Simulation summary

## Ta2CO (No. 156)
HSE06 hybrid DFT results
formation energy: -0.85 eV/atom

## ordered KIn0.5Ga0.5H2 (No. 38)
PET-OMAD-S+D3(BJ) (machine-learned potential) results
formation energy: -0.21 eV/atom

## Pb2ClF5 (No. 107)
r2SCAN meta-GGA results
formation energy: -2.06 eV/atom

## ScTeSe (Cm)
HSE06 hybrid DFT results
formation energy: -1.30 eV/atom

## Co4Mn3Fe (No. 229)
PET-OMat-S (machine-learned potential) results
formation energy: -0.06 eV/atom

## ordered SnS0.5Se1.25Te0.25 (No. 156)
r2SCAN meta-GGA results
remark: doubtful: it includes the strain energy of another functional's geometry
formation energy: -0.38 eV/atom

## Nb2CuAl (No. 139)
HSE06 hybrid DFT results
remark: doubtful: it includes the strain energy of another functional's geometry
formation energy: -0.18 eV/atom

## Pd2PtTe3Se3 (No. 146)
r2SCAN meta-GGA results
formation energy: -0.36 eV/atom